formula; space group; theory; remark; formation enthalpy [eV atom⁻¹]
MgHgTe2; P3m1; r²SCAN; -; -0.6
intermetallic Fe₂RuAl₃; P4/mmm; PBEsol; -; -0.4
Br₂ClI₆Sc₃; Cm; r²SCAN; doubtful: it includes the strain energy of another functional's geometry; -1.6
indium gallium phosphide InGa₄P₅; I4̄; PBEsol+D3; doubtful: it includes the strain energy of another functional's geometry; -0.4